First-principles data

Task: estimate the HSE06 result for Si incorporated on the O sublattice in HfZrO4 (HZO) (Cmmm) (4g site, 1 × Hf + 2 × Zr at avg. 2.10 Å).
Answer: dNN(Si–Hf) at q = -2 2.51 Å, Si displacement from the ideal lattice site, charge state -2 1.32 Å, dNN(Si–Hf) at q = -3 2.52 Å, Si displacement from the ideal lattice site, charge state -3 1.36 Å, dNN(Si–Hf) at q = -4 2.48 Å and Si displacement from the ideal lattice site, charge state -4 1.43 Å